{"compound": "4H-silicon carbide", "space_group": "P63mc", "system": "pair made of C on the Si site and a Mg-for-Si substitution, 4H polytype, charge +1, spin 3/2, on the hexagonal site of Si and the quasi-cubic site of Si, about Cs symmetry, nucleus: C with 3 Si at 1.85 to 1.87 Å, with the most spin", "method": "DFT-HSE06", "A_iso(¹³C) [MHz]": 36.4, "¹³C anisotropic hyperfine parameter b (A∥ = a + 2b) [MHz]": 19.9, "spin density integrated over the atom's Voronoi cell [electrons]": 0.729, "local s-channel spin population (PAW-sphere projection) [electrons]": 0.028, "p-projected spin magnetization within the atom's PAW sphere [electrons]": 0.368}
{"compound": "cubic carbon (C)", "space_group": "Fd-3m", "system": "pair made of substitutional Al and substitutional Al, charge +1, spin 1/2, about Cs symmetry, nucleus: C with 3 C at 1.50 to 1.51 Å and 1 Al at 1.94 Å, with the most spin", "method": "DFT-HSE06", "A_iso(¹³C) [MHz]": 69.6, "¹³C anisotropic hyperfine parameter b (A∥ = a + 2b) [MHz]": 41.2, "spin density integrated over the atom's Voronoi cell [electrons]": 0.346, "local s-channel spin population (PAW-sphere projection) [electrons]": 0.017, "p-projected spin magnetization within the atom's PAW sphere [electrons]": 0.222}